Ba2TiPbO6 in Amm2, (100) plane strained biaxially by +2.4%
functional: GGA-PBEsol
hole conductivity effective mass (directional harmonic mean): 1.296 m_0
strain energy per atom: 7.325 meV atom⁻¹
average in-plane stress (tensile positive): 3.429 GPa

GaBP2 in P-4m2
functional: r²SCAN
hole conductivity effective mass (directional harmonic mean): 0.244 m_0